Computed values

Within r2SCAN+rVV10, an orthorhombic osmium diphosphide (101)/monoclinic gallium oxide (100) junction is found to have a work of interfacial separation of 0.885 J/m2, a closest atomic contact across the interface of 1.84 Å and an interface dipole of 1.09 eV.